Within ωB97M-V//r2SCAN+rVV10, the reaction O-H* + TaCl5 → O-TaCl4* + HCl (first ligand exchange) on hydroxylated monoclinic HfO2(-111), with 2.3 terminal OH and 2.3 bridging OH per nm² (1.31 nm² cell) (remark: not checked against measurements) is found to have a reaction energy from separated reactants to separated products, best site found of -2.30 eV.
Within rev-vdW-DF2//r2SCAN+rVV10, the etch step F2(g) → F (on a further Si) + F (on its neighbour Si and the site's own Ge), with the surface's Si-Ge (the named bond) parted (the first reaction of F2 near the Ge-Si back bond of (*Si)2(*SiF)GeF; Ge in place of the reacting Si atom) on (2×1) Si(100) with F on every dimer atom, one each (cell area 1.18 nm²) (remark: r2SCAN+rVV10 missed its lab check on barriers; another bond may react more easily) is found to have an energy barrier from the adsorbed state of 0.05 eV, a saddle-point energy relative to the separated reactants of -0.08 eV, an Eb,rev of 5.29 eV and a highest overall barrier between any state and a later state on the energy profile of 0.05 eV.
Within r²SCAN, the Σ41 (910)[001] symmetric tilt grain boundary in bcc W (remark: this method missed its lab check) is found to have a grain boundary energy of 1.994 J/m2 and an excess volume divided by interface area, δV of 0.17 angstrom.
a regular In–O bond near the a-Al2O3/bixbyite In2O3(001) interface (0.6 Å into the bixbyite In2O3 from interface 2, total charge 0, reaction: In-O + H2 → In-H + H-O) was studied in HSE06 (remark: one path at one site in one model; not checked against measurements), where its formation energy of the initial state from the neutral site and gas-phase H2 equals 0.63 eV, its energy at the top of the minimum-energy path relative to the unreacted neutral site and isolated H2 equals 1.94 eV and its energy change from the isolated neutral site and gaseous H2 to the final state equals 1.86 eV.
The reaction B-O + H2O → B-OH + H-O of one molecule with one B-O bond in B- and P-doped silica glass with B:P:Si = 3:2:14 (simulated as Si28B6P4O75) (at one 1.36 Å bond picked for a low product, with the attacked B bonded to 3 O, and the leaving O to 1 B and 1 Si at an angle of 149° to the bond, with the molecule beside it, before it reacts) was studied in r2SCAN+rVV10 (remark: the glass is a bond-switching model), where its d(B–O) between the attacked and leaving atoms equals 1.37 angstrom, its separation between the B under attack and the incoming molecule's O equals 2.88 angstrom, its O–H distance (O from the molecule, H the transferred atom) equals 0.97 angstrom and its interatomic distance between the departing O and the migrating H equals 4.37 angstrom.
Within transition-state theory on ωB97M-V//r2SCAN+rVV10, the reaction Ru(tmm)(CO)3 → Ru(tmm)(CO)2* + CO (Ru(tmm)(CO)3 = tricarbonyl(trimethylenemethane)ruthenium) at a full inhibitor layer of butanoic acid (bound by nPrCOOH + NH2* → C4H7O2* + NH3; 4.3 per nm²) on amorphous Si3N4 with 4.3 NH2 and 4.3 NH per nm² (1.16 nm² cell, gas at 10 Pa) (remark: not checked against measurements; from a constrained structure, not a true saddle; its edge-sharing tetrahedra may be unusually reactive; one patch of a glass that a learned potential made; the slab has a lower form; with estimated vibrations) is found to have a log10[k(250 °C)/s⁻¹] for the adsorbed precursor state reacting of -17.4.
a regular Si-Si bond with added H near the interface of Si4O5N2 on Si(001) (1.0 Å from interface 1 on the Si side) was studied in r²SCAN (remark: one site in one model; one charge is only metastable; the defect moves or rebonds away from this site; the same calculation in HSE06 missed its lab check), where its (0/-1) charge transition level above the Si VBM equals 1.00 eV.
Within ωB97M-V//ωB97X-D3(BJ), the gas-phase reaction HCl + Si(OCH3)(OSiH3)3 → Si(OH)(OSiH3)3 + CH3Cl (second reactant: a molecular model of a methoxy group; surface modeled: silica) (remark: not checked against measurements) is found to have a H(TS) − H(separated reactants) at 298 K on the singlet (S = 0) surface of 226.5 kJ mol⁻¹.
Within ωB97M-V/SMD//B3LYP-D4, the cleavage of the Hf–O bond by HCl in water for the Hf(OH)3-OHf(OH)3 cluster model of HfO2 (via initial addition of the incoming ligand to the metal, 1 M etchant as a preformed complex, 3 added explicit waters) (remark: this method missed its lab check; the change with temperature is unreliable; the metal has fewer neighbors than in many solids, so may react far more easily than its film; the metal may hold too few waters; ωB97M-V's barriers on metals are below measured ones; forms with a further bridge, which can be much lower, were left out) is found to have a ΔG‡ at 80 °C (maximum rise in G from the reactants or any prior minimum) of 58.0 kJ mol⁻¹ and a log10 of the reaction rate per bond in 1/s from the Eyring equation at 80 °C with the preassociated etchant complex at 1 M of 4.3.
Within r2SCAN-D4/SMD//B3LYP-D4, the aqueous oxidation of the Si-H bond of SiH(SiH3)2-H (a cluster model of silicon) by H2O2 with NH3 (nonconcerted oxidation, 3 additional explicit H₂O, 1 M preformed etchant complex) (remark: this method missed its lab check) is found to have a ΔG‡ at 25 °C (maximum rise in G from the reactants or any prior minimum) of 66.1 kJ mol⁻¹ and a log10 of the reaction rate per bond in 1/s from the Eyring equation at 25 °C with the preassociated etchant complex at 1 M of 1.2.
The reaction MoF6 → MoF5* + F* at a full inhibitor layer of bis(dimethylamino)dimethylsilane (bound by SiMe2(NMe2)2 + H* → SiC4H12N* + C2H7N; 2.1 per nm²), less one molecule per cell, on a-SiO2 with an OH site density of 4.1 sites/nm² (supercell area of 1.45 nm²) was studied in HSE06-D3(BJ)//r2SCAN+rVV10 (remark: not checked against measurements; one patch of a glass that a learned potential made; the reference layer relaxed to a lower form; the slab has a lower form), where its ΔE‡ relative to the separated reactants equals 1.49 eV.
Within LDA, a bilayer of α-In2Se3 (fourfold side down) sliding from AbBcA BaAcB to AbBcA CbBaC stacking (stacking written from the bottom layer up, anion sites capitalized) (remark: not checked against measurements; rough, as the gap is nearly or fully closed; a layer's own planes slip at some shifts, so it may keep its form only by symmetry; a change to the β form may be easier than sliding) is found to have a sliding barrier (out of AbBcA CbBaC stacking) of 23.95 meV per unit cell, a sliding barrier per area (out of AbBcA CbBaC stacking) of 1.745 meV/Å² and a sliding barrier (out of AbBcA BaAcB stacking) of 22.55 meV per unit cell.
rock salt Al0.67Sc0.33N with In on 16.7% of the cation sites (stress-free, one quasi-random Al24Sc16In8N48 cell) was studied in HSE06 on r2SCAN+rVV10 geometries (remark: this method missed its lab check), where its calculated Eg (counting any defect levels) equals 2.9 eV.
Within r2SCAN+rVV10, barium-doped tetragonal HfO2 (space group P42/nmc) with Ba on 3.12% of its cation sites and compensating vacancies on 1.56% of its O sites (in-plane cell vectors of the polar phase's (111) plane scaled by -3% biaxial strain, own orientation of lowest energy, one special quasi-random Hf31BaO63 cell) (remark: not checked against measurements; the tetragonal cell is distorted, and is tetragonal only on average) is found to have a smallest pseudocubic lattice constant of 5.057 angstrom, a median of the three pseudocubic lattice parameters of 5.090 angstrom and a longest pseudocubic lattice parameter of 5.129 angstrom.
Within ωB97M(2)//PBE0-D3(BJ), the gas-phase reaction W(NtBu)2Cl2 → W(NtBu)2Cl + Cl is found to have a bond dissociation energy at 298 K (as an enthalpy) of 446.1 kJ mol⁻¹.
Within rev-vdW-DF2, the Langmuir–Hinshelwood step cyclo[C(C)CHCHCHCH](a) + O(a) → cyclo[C(C)CCHCHCH](a) + OH(a) over Ir(111) (remark: not checked against measurements) is found to have a ΔrE for separately adsorbed species of 0.60 eV.
the reaction SiFI* → SiF* + I* on Si/Ti-terminated C54-TiSi2(131) (axes a < b < c) was studied in RPBE//rev-vdW-DF2 (remark: not checked against measurements), where its ΔrE for separately adsorbed species equals -0.34 eV.
Within harmonic transition-state theory on optB88-vdW//rev-vdW-DF2, dissociation of adsorbed AlH2F into AlHF* and H* on Al-terminated Al3Ta(110) (remark: the same calculation in rev-vdW-DF2 missed its lab check on barriers) is found to have a log10(kf/s⁻¹) at 200 °C of 6.4, a log10(kf/s⁻¹) at 300 °C of 7.7, a log10(kf/s⁻¹) at 400 °C of 8.7 and a log10 of the reactive sticking coefficient at 300 °C of 0.0.
1/2[1-11](110) slip in cubic IrAl (space group Pm-3m) (εzz = −3% (z ∥ plane normal), enthalpy at the corresponding fixed σzz) was studied in r²SCAN (remark: not checked against measurements), where its peak restoring shear stress from the GSFE curve, normal-only relaxation equals 15.95 GPa and its generalised stacking fault energy at complete slip, with relaxation restricted to the normal direction equals 1886 mJ/m².
gaseous MnCl(CO)5 (name: pentacarbonylchloromanganese) was studied in ωB97M-V//ωB97X-D3(BJ), where its ΔE for anion relaxation from the neutral equilibrium structure equals -0.89 eV.
Within HSE06, an O interstitial in monoclinic IGZO (InGaZnO4) (space group P2/m) (Ga and Zn ordered in rows, charge +1, spin 1/2, about Cs symmetry, nucleus: O with 1 O at 1.31 Å and 2 In at 2.27 Å, part of the defect, 1.31 Å from the atom with the most spin) (remark: the state is in doubt) is found to have a ¹⁷O HFC principal value Aii (lowest in magnitude) of 41.0 MHz, an intermediate-magnitude principal value of the ¹⁷O hyperfine tensor of 44.4 MHz, a largest-magnitude principal value of the ¹⁷O hyperfine tensor of -188 MHz and a core spin-polarisation contribution to A_iso(¹⁷O) of 62.7 MHz.
Within r2SCAN on r2SCAN+rVV10 geometries, one Ne atom in organosilicate glass (SiCOH) with CH2 as a quarter of its bridges (modelled as Si32C16O48H32) (at one cell's bottleneck, centred 1.85 Å from the nearest atom of the undisturbed glass, closest contact Ne to H 2.07 Å) (remark: not checked against measurements; the glass is a bond-switching model) is found to have a permeation barrier (highest point on the lowest-barrier path through the glass, relative to the free gas) of 0.12 eV and a migration barrier from the lowest-energy site to the highest saddle point on the most favorable path through the glass of 0.16 eV.
few-layer MoS2 (N = 3, stacking order AbA BcB AbA) (stacking listed bottom to top, anions in uppercase, symmetric dual-gate doping, electronic temperature 300 K, fixed atomic positions) was studied in rev-vdW-DF2 (remark: not checked against measurements), where its carrier density in layer 1 from the bottom normalized to the total of 0.3×10¹³ holes/cm² equals 0.20, its carrier density in layer 2 from the bottom normalized to the total of 0.3×10¹³ holes/cm² equals 0.61, its carrier density in layer 3 from the bottom normalized to the total of 0.3×10¹³ holes/cm² equals 0.20, its carrier fraction in layer 1 (counted from the bottom) at 0.3×10¹³ cm⁻² electron doping equals 0.31, its carrier fraction in layer 2 (counted from the bottom) at 0.3×10¹³ cm⁻² electron doping equals 0.38 and its carrier fraction in layer 3 (counted from the bottom) at 0.3×10¹³ cm⁻² electron doping equals 0.31.
Within GGA-PBEsol, the step along [1-11] on the (110) surface of RuAl (space group Pm-3m) (unreconstructed, one layer high, from the vicinal (3 2 -1) surface with terraces 6.1 Å wide, for the Ru atom with 10 neighbours within 3.09 Å) is found to have an outward displacement from the bulk position normal to the vicinal surface of -0.02 angstrom, a mean signed deviation of bond lengths from their bulk values of -0.9 % and an εd − EF (occupied states only) of -1.96 eV.
An O atom (bonded to 1 In and 2 Zn at 1.86 to 2.10 Å) in amorphous In-Zn-O with In:Zn = 2:1 (defect-free, melt-quenched sample 2) was studied in LAK on r2SCAN geometries (remark: such values missed their lab check; a learned potential made the glass), where its C_Q(¹⁷O) equals 4.29 MHz.
An In atom (bonded to 5 O; to 4 O without the defect; 3.42 Å from the defect) at an O vacancy (charge +2; the missing O was bonded to 4 In; nearest metals In at 2.1 Å, In at 2.2 Å, In at 2.3 Å, In at 2.3 Å and In at 3.4 Å) in amorphous In-Zn-O with In:Zn = 5:1 was studied in LAK on r2SCAN geometries (remark: such values missed their lab check, which had only other elements; a learned potential made the glass; includes a lasting rearrangement of the glass; the sign means little, as η is near 1), where its ¹¹⁵In NMR quadrupolar coupling parameter C_Q equals 279 MHz.
Within r²SCAN, an In atom (neighbours O at 2.09, 2.22, 2.24, 2.30 and 2.45 Å; H at 1.79 Å; nearest metal In at 3.11 Å; 1.79 Å from the defect) at an O vacancy holding two H (charge 0; as two H on metals; the missing O was bonded to 3 In and 1 Zn; nearest metals In at 2.0 Å, In at 2.5 Å, Zn at 2.5 Å, In at 2.7 Å and In at 2.8 Å) in amorphous phase of In-Ga-Zn-O with 5:1:3 cation stoichiometry (remark: not checked against measurements; a learned potential made the glass; includes a lasting rearrangement of the glass; with the core hole its sign may differ) is found to have an In 1s binding energy shift in the initial-state approximation, relative to the In mean in the pristine film of 0.28 eV and an initial-state indium 1s core-electron binding energy minus that of the same atom without the defect of 0.37 eV.
an isolated Mo adatom on a pseudomorphic Ir monolayer on Rh(111) was studied in transition-state theory on r2SCAN+rVV10 with PBEsol's prefactor (remark: not checked against measurements; the program warned about an electronic state; the slab's magnetism may be an artefact; the added element's arrangement is assumed), where its Γ_hop per path in the easiest direction at 25 °C equals 3700 s⁻¹, its Γ_hop per path in the easiest direction at 100 °C equals 240000 s⁻¹, its Γ_hop per path in the easiest direction at 250 °C equals 2.8e+07 s⁻¹ and its Γ_hop per path in the easiest direction at 400 °C equals 3.9e+08 s⁻¹.
Within r²SCAN, Al on Si's site at the Si core of the basal 90° Shockley partial in SiC (space group P63mc) (4H polytype, Burgers vector 1/3⟨1-100⟩, line along ⟨11-20⟩, glide plane (0001), core structure: glide set, with the double-period reconstruction, one defect per 12.3 Å of line) is found to have a dNN(Al), bulk, q = -1 of 1.97 angstrom and a Löwdin charge of Al in the bulk, charge state -1 of 0.83 e.
Within RPBE ΔSCF on r2SCAN+rVV10 geometries, a C atom (bonded to 2 H, N and C; one of 2 alike) of intact adsorbed HNEt2 on pristine NiAl(110) (adsorbed at an areal density of 1.08/nm²) (remark: not checked against measurements; the hole is probably overscreened in this small cell) is found to have a core-level C 1s binding-energy shift (relative to C bonded to 2 H, N and C in gaseous HNEt2, after adding the adsorbate-free surface's work function) of -0.56 eV.
Within r²SCAN, a substrate-free layer, 0.77 nm thick, parallel to the (100) plane of orthorhombic nickel monosilicide (NiSi) (space group Pnma) (12 atomic planes, both surfaces ending in Si 0.87 Å above the adjacent Ni plane as cut, ordered F overlayer adsorbed on the upper surface at a coverage of 5.4 atoms nm⁻²) is found to have a DOS at EF per conductor atom of 0.454 states/(eV atom).
The reaction GaCl2* + F* + SiCl4(g) → GaCl3* + SiFCl3(g) at a top Ga atom (originally bonded to 6 F) on GaF3(01-12) at its sixfold site (2.01 nm² cell) was studied in HSE06-D3(BJ)//r2SCAN+rVV10 (remark: not checked against measurements; a state may be metastable), where its ΔE_rxn for the ligand-uptake step equals 0.01 eV.